Compound & Theory & z(Ag) − z(top atoms of clean surface) [Å] & Ag displacement from the ideal lattice site [Å] & Distance from the silver atom to its nearest silicon neighbor [Å] & Distance from the silver atom to its nearest molybdenum neighbor [Å] & Partial charge on Ag from Bader analysis [e] & Maximum displacement of the host atoms [Å] \\
\hline
substitutional Ag replacing one Si atom in the outermost plane of the Si-terminated hexagonal MoSi₂(101̄1) surface & rev-vdW-DF2 & 0.39 & 0.42 & 2.56 & 2.81 & -0.09 & 0.23 \\